Computed values

Q: What does LAK on r2SCAN geometries give for an In atom (neighbours O at 2.06, 2.17, 2.22 and 2.34 Å; H at 1.93 and 1.94 Å; nearest metal In at 2.88 Å; 1.93 Å from the defect) at an O vacancy holding two H (charge 0; as two H on metals; the missing O was bonded to 2 In and 2 Zn; nearest metals In at 2.2 Å, In at 2.2 Å, Zn at 2.6 Å, Zn at 3.1 Å and In at 3.7 Å) in amorphous In-Ga-Zn oxide (In:Ga:Zn = 2:1:2) (remark: such values missed their lab check, which had only other elements; a learned potential made the glass; the sign means little, as η is near 1)?
A: The indium-115 quadrupolar coupling C_Q is -216 MHz and the asymmetry parameter of the nuclear quadrupole interaction is 0.97.

Task: estimate the optB88-vdW//rev-vdW-DF2 result for the reaction H2O* → OH* + H* on Si-terminated CoSi2(111) precovered with 5.4 SiCl per nm² (1.12 nm² cell) (remark: the same calculation in rev-vdW-DF2 missed its lab check on clean surfaces' barriers; any barrier to entering the layer is left out).
Answer: transition-state level on the energy profile, with the gas-phase reactant as zero -0.04 eV

Q: What does rev-vdW-DF2 give for splitting of chemisorbed Ru(C6H6) into a ruthenium adatom and adsorbed C6H6 on Ru(10-11) (remark: an earlier saddle may be higher)?
A: The ruthenium-carbon distance in the activated complex (bond being broken) is 3.09 angstrom, the absolute value of the transition-state imaginary frequency, frozen slab is 61 cm-1, the Bader charge on the adsorbate in the transition state (net) is -0.51 e and the ZPE correction to the forward barrier is 0.02 eV.

Q: What does LAK ΔSCF on r2SCAN geometries give for a Zn atom (with a share of the trapped electrons; neighbours O at 2.03, 2.04 and 2.13 Å; nearest metal Ga at 2.56 Å; 1.8 Å from the defect) at an O vacancy (charge 0; the missing O was bonded to 1 In, 1 Ga and 1 Zn; nearest metals Ga at 1.7 Å, Zn at 1.8 Å, In at 2.4 Å, Zn at 3.2 Å and In at 3.4 Å) in amorphous InGaZnO4 (a-InGaZnO4) (remark: not checked against measurements; a learned potential made the glass)?
A: The EB(Zn 2p) − ⟨EB(Zn 2p, defect-free film)⟩ is -0.18 eV.

Q: What does r2SCAN give for Cd-substituted InAs (F-43m, 3.7% Cd occupancy on the In site, 6.6×10²⁰ cm⁻³) (neutral dopant repeated periodically, cell clamped at the dopant-free r2SCAN+rVV10 lattice, SO coupling ignored) (remark: not checked against measurements)?
A: The scattering potential of the dopant for valence band holes (product of cell volume and r.m.s. matrix element, wave vector change 0.60 Å⁻¹, 0.28 eV from the band edge) is 18 eV Å³.

Q: What does harmonic transition-state theory on r2SCAN+rVV10//rev-vdW-DF2 give for the reaction Cu(acac)2* → Cu(acac)* + acac* on Al-terminated θ-CuAl2(001) precovered with 5.5 C2H5 per nm² (1.83 nm² cell, acac: acetylacetonate) (remark: the same calculation in rev-vdW-DF2 missed its lab check on clean surfaces' barriers; the surface itself rearranges; it may split as it lands; the layer rearranges into a higher form than its reference, and a lower one may exist; getting through the layer probably has a higher barrier; may be too fast, as any rise to the separated fragments isn't counted)?
A: The log10 of the rate constant of the forward reaction in s⁻¹ at 200 °C is 8.2, the log10 of the rate constant of the forward reaction in s⁻¹ at 300 °C is 8.4 and the log10 of the rate constant of the forward reaction in s⁻¹ at 400 °C is 8.6.

Task: estimate the RPBE on r2SCAN geometries result for an Mo atom occupying an W site in amorphous WSi2 (mean across local environments, one per site) (remark: not checked against measurements; a learned potential made the glass; sites were chosen for an easy hop of the host's atom).
Answer: solute–vacancy binding energy for an adjacent W vacancy (positive = attraction) 0.02 eV, vacancy exchange barrier with a neighboring W vacancy 2.09 eV and vacancy-assisted diffusion activation energy measured from the W self-diffusion value (difference of migration barriers, less the binding to the vacancy) -0.16 eV

Q: What does ωB97M-V/SMD//B3LYP-D4 give for the second intermediate formed during Si–N scission of the Si3N4 model cluster Si(NHSiH3)2F-NHSiH3 by NH2O⁻ in water (3 further explicit waters, etchant at 1 mol/L, associative path; at this point: adduct)?
A: The Wiberg bond index of the Si–N bond to the leaving group is 0.45, the intrinsic atomic orbital partial charge on the central silicon atom is 1.77 e, the leaving-nitrogen IAO charge is -0.97 e and the Wiberg bond order (WBO) of the new silicon–oxygen bond is 0.64.

Task: estimate the r2SCAN+rVV10 result for the etch step NF3(g) → 2 F (each on 1 Hf) + NF (on 1 O) (NF3 breaking its N-F bond) on amorphous HfO2 at zero adsorbate coverage (surface area of 1.19 nm² per cell) (remark: not checked against measurements; one patch of a glass that a learned potential made).
Answer: activation energy from the adsorbed state 0.05 eV, transition-state energy vs. reactants at infinite separation -0.55 eV, transition-state energy relative to the final state, ETS − EFS 4.50 eV and overall activation energy, taken as the largest climb from any state to a later one 0.05 eV

Q: What does r2SCAN ΔSCF on r2SCAN+rVV10 geometries give for a W atom (in C8H18N2W; bonded to 2 N, and to 2 O of the surface) of the adsorbed product of the step O-H* + O-W(NtBu)2(NMe2)* → (O)2W(NtBu)2* + HNMe2 (earlier: W(NtBu)2(NMe2)2 binds at O-H and loses NMe2 as HNMe2) on amorphous SiO2 surface with OH at an areal density of 4.1 nm⁻² (at a coverage of 0.69/nm²) (remark: its lab check passed, but had no case like this; one small patch, and a learned potential made the glass; the surface is metastable, as it has a lower form; its calibration, in a metal, may not carry over; the product may have lower forms; less sure for a transition metal in a compound)?
A: The W 4f7/2 binding energy (referenced to the vacuum level of the adsorbate-free surface, calibrated to one measured line) is 39.59 eV.

Q: What does r2SCAN+rVV10 give for the etch step *MoF + *F → MoF2(g) (the Mo is an adatom, and takes F from the terrace) on Mo(110) with 3.6 F per nm² on its terrace (1.12 nm² cell)?
A: The ΔE_ZPE for the activation barrier is -0.01 eV.

Q: What does rev-vdW-DF2//r2SCAN+rVV10 give for the reaction MoCl5 → MoCl5* (between the inhibitors) at a full inhibitor layer of acetic acid (bound by AcOH → C2H3O2* + ½ H2; 6.8 per nm²), less one molecule per cell, on bare Co(0001) surface (A = 1.47 nm² per cell) (remark: not checked against measurements; other bonds change too; the inhibitors move aside, over an unknown barrier)?
A: The reaction energy from the separated reactants to the adsorbed products is -2.18 eV.